formula, symmetry, case, method, median phonon MFP for thermal transport [nm], median group velocity of heat-carrying phonons [km/s], median relaxation time of heat-carrying phonons [ps]
MnBiBa2S5, Cmc2_1, absolute temperature 300 K, r2SCAN+rVV10, 15, 1.6, 7.9
IrMgSr3O6, R-3c, absolute temperature 300 K, r2SCAN meta-GGA, 17, 2.9, 5.3
In2FeS4, I-42m, absolute temperature 600 K, r2SCAN+rVV10, 42, 2.3, 16
AlGaAg2S4, I-4, absolute temperature 300 K, r2SCAN meta-GGA, 12, 1.6, 7.7